crystal  space group  theory  density of electronic states g(E) within roughly 0.4 eV on either side of the Fermi level [states/eV per atom]
orthorhombic NbWMo2S8  Pmm2, #25  optB88-vdW  0.241